## outward migration of nitrogen at the Rh(211) stepped surface, N overlayer of areal density 9.9 nm⁻² (7 atoms per cell), most weakly held atom rising from its optimal site 2.15 to 4.3 Å beneath the surface to its optimal site no more than 2.15 Å beneath it, remainder left adsorbed
BEEF-vdW on rescaled rev-vdW-DF2 geometries results
remark: not checked against measurements; metastable, as a structure with another adatom moved lies lower; a whole plane shifted sideways, so it may depend on the slab's size
overall activation barrier E_a (not ZPE-corrected): 0.86 eV

## outward diffusion of O at the Ru(10-10) surface, the most weakly bound atom of an adsorbed layer of 14.4 O atoms/nm² (10 per cell), with the others left on the surface, from its most stable site 2.15 to 4.3 Å deep to that up to 2.15 Å deep
BEEF-vdW on rescaled rev-vdW-DF2 geometries results
remark: not checked against measurements
overall activation barrier E_a (not ZPE-corrected): 1.22 eV